Computed values

At the r²SCAN level, an O atom (bonded to 2 In and 1 Zn; to 2 In and 2 Zn without the defect; 2.99 Å from the defect) at an O vacancy holding one H (charge +1; as H on metal; the missing O was bonded to 1 In, 1 Ga and 2 Zn; nearest metals Zn at 1.6 Å, In at 2.2 Å, Zn at 2.6 Å, Ga at 3.1 Å and In at 3.4 Å) in amorphous InGaZnO4 (cooled at 270 K/ps) (remark: not checked against measurements; a learned potential made the glass; includes a lasting rearrangement of the glass; without the cell's charged background, about 0.2 eV higher per unit of positive charge; with the core hole its sign may differ) shows an initial-state ΔBE(O 1s) vs. the O mean in the defect-free film of -0.99 eV and an initial-state chemical shift of the O 1s XPS binding energy from the same atom's defect-free value of -0.61 eV.